{"compound": "amorphous InGaZnO₄ cooled from the melt at 270 K/ps", "system": "O atom (bonded to 3 In; 3.24 Å from the defect) at an O vacancy (charge 0; the missing O was bonded to 1 In, 1 Ga and 2 Zn; nearest metals Ga at 1.7 Å, In at 1.8 Å, Zn at 2.5 Å, Zn at 2.6 Å and Ga at 3.4 Å)", "method": "HSE06 on r2SCAN geometries", "remark": "such values missed their lab check; a learned potential made the glass", "¹⁷O quadrupole coupling C_Q (eQV_zz/h) [MHz]": 3.45}
{"compound": "VO(OH)₃⁻(g) → V(OH)₃(g) + O⁻(g)", "method": "ωB97M-V//ωB97X-D3(BJ)", "remark": "not checked against measurements; unsure, as CCSD(T) disagrees", "energy change on dissociation at 0 K [eV]": 5.90}